Computed values

We ran DD-r2SCAN on Be(Ga)–Ca(Ga) in GaN (spin-polarized, total moment 0 μB at charge state 0 and 1 μB at charge state -1) (remark: the carrier changes its orbital on the way; one vibration describes it poorly; from an extrapolated curve; such barriers missed their lab check, and real ones can be far lower) and found that its classical electron trapping barrier from configuration-coordinate potential energy curves, defect charge 0 before capture is 0.09 eV.